DFT results

NiIBr, sheet
functional: DFT (PBEsol)
net magnetic moment: 0.66 μB/atom

CdSnS2 (P4/mmm), (110) surface, 11.1 Å film
functional: DFT (PBEsol)
surface energy: 0.27 J/m2

FePtNi(100) surface (Imm2, orthorhombic), 6.7 Å film
functional: DFT (PBE)
surface energy: 2.04 J/m2

cinnabar HgTe (P3121, trigonal), In_Hg, 1 in 12
functional: MACE-MPA-0 (machine-learned potential)
substitution energy: -0.48 eV